Simulation summary

Fe2RhO6 (space group P4_2/mnm, #136) / r2SCAN+U / mean Bader basin volume (Fe): 7.1 Å³ / mean Bader basin volume (Rh): 10.1 Å³ / mean Bader basin volume (O): 11.2 Å³
YAlTe3 (space group Ama2) / r2SCAN+rVV10 / gap slope with pressure: -45.1 meV/GPa / calculated gap slope with log volume: 0.72 eV / calculated least direct gap slope with log volume: 0.81 eV / hydrostatic bulk modulus: 15.9 GPa
C15H10CsNO5 (space group P2_1, #4) / r2SCAN+rVV10 shifted to the HSE06 gap / refractive index at long wavelengths: 1.82 / electronic permittivity: 3.32 / refractive index at 589 nm: 1.90 / birefringence at long wavelengths: 0.405 / birefringence at 589 nm: 0.485 / Abbe number: 13
LaGdO3 (space group Pnma) / r2SCAN meta-GGA / electron mass (along a): 5.3 m_e / electron mass (along b): 6.7 m_e / electron mass (along c): 11 m_e
TiMnAl2 (space group P4/mmm) / r2SCAN meta-GGA / site moments (Mn): 3.15 μB / site moments (Al): -0.06 μB
Sr2ZnRhO6 (space group I4/m, #87) / r2SCAN meta-GGA / elastic constant (C11): 231 GPa / elastic constant (C12): 86.0 GPa / elastic constant (C13): 122 GPa / elastic constant (C33): 200 GPa / elastic constant (C44): 29.2 GPa / elastic constant (C66): 55.5 GPa
Fe6NiRh5 (space group Immm, #71) / r2SCAN meta-GGA / states at the Fermi level per eV per atom of its element (Fe 3d): 1.08 / states at the Fermi level per eV per atom of its element (Ni 3d): 1.51 / states at the Fermi level per eV per atom of its element (Rh 4d): 0.27
LuPu2O6 (space group Immm) / r2SCAN+U / interband ε2 (0.5 eV): 8.1 / interband ε2 (0.75 eV): 1.7 / interband ε2 (1 eV): 1.3 / interband ε2 (1.25 eV): 2.4 / interband ε2 (1.5 eV): 2.0 / interband ε2 (2 eV): 2.5